First-principles data

ordered GeSe$_{0.25}$Te$_{0.75}$ in Pm, monoclinic by DFT-r2SCAN (remark: doubtful: the cells may differ in a second way, such as a distortion that only some of them made, so their differences needn't come from the stated change) -> electron band mass 0.15 m_e